Calculated properties

compound; symmetry; case; theory; strain energy per atom [meV/atom]; σ_shear [GPa]
ordered InSe₀.₇₅S₀.₂₅; P3m1, No. 156; +2.25% shear strain between [11-20] and [0001]; rev-vdW-DF2; 0.357; 0.171